* NbMo3N4 [P-6m2], neutral Mo vacancy (site 2 of 2), 32-atom cell: DFT (PBEsol) average DOS within approximately ±0.4 eV of the Fermi level 0.357 states/eV per atom
* W2S3Se [Cm], sheet, 2 layers: PBE+D3(BJ) (remark: doubtful) ionization potential (IP) 5.53 eV
* PdTeSe [P3m1], I at the Te position, 11.1% I: DFT (PBEsol) average DOS within approximately ±0.4 eV of the Fermi level 0.436 states/eV per atom
* Ga5Al2Sb7 [Imm2], In at the Ga position (site 1 of 3), 1 in 10: LAK (remark: doubtful: it includes the strain energy of another functional's geometry) ΔE_sub 0.00 eV